Task: estimate the r²SCAN+rVV10 result for Sb2Te [P-3m1, No. 164].
Answer: unscreened plasma frequency along a 8.80 eV, Drude plasma frequency for E ∥ b 8.80 eV, plasma energy along the c direction 9.41 eV and largest principal plasma frequency 9.41 eV

Task: estimate the r²SCAN+rVV10 result for InPd [P2_13, No. 198].
Answer: unscreened plasma frequency along a 5.37 eV, Drude plasma frequency for E ∥ b 5.37 eV, plasma energy along the c direction 5.37 eV and largest principal plasma frequency 5.37 eV